Computed values

When Li₄H₃I (Pm-3m) is calculated with PBEsol (remark: doubtful: the cell and its end members may not have kept one structure), the energy of mixing from LiH and LiI in the Fm-3m structure is 336.8 meV/atom.